Computed values

When a surface Ni atom (bonded to H and 4 Si, and to Si of the adsorbate; 0.1 Å below the adsorbate-free surface's top heavy atom) beside reacted SiH2 (split into SiH (on Ni and Si) and H (on Ni)) on bare NiSi(010), in the setting Pnma, whose b is the shortest axis (coverage 0.89 per nm²) is calculated with r2SCAN ΔSCF on r2SCAN+rVV10 geometries (remark: its lab check passed, but had no case like this; the thin slab distorts; the surface is metastable, as it has a lower form; other products may be lower), the Ni 2p3/2 core-level shift with respect to the substrate line is -0.73 eV, the initial-state contribution to the Ni 2p3/2 core-level shift relative to the substrate peak is -0.67 eV and the final-state (screening) contribution to the Ni 2p3/2 binding energy shift from the substrate line is -0.06 eV.